## SrCa₈Bi₆(0001) surface [R3̄], 14.5 Å film
HSE results
theoretical smallest direct gap: 1.543 eV

## CaCu8As4 [I4/m]
GGA-PBEsol results
bulk modulus: 89 GPa

## Be₂HgZn₃Te₆ [Cm]
GGA-PBEsol results
theoretical widest gap near the Fermi level: 1.122 eV
theoretical gap between filled and empty levels: 1.122 eV

## BaCuBiSe3 [P21/m], (010) surface, 6.2 Å film
HSEsol results
theoretical smallest direct gap: 1.546 eV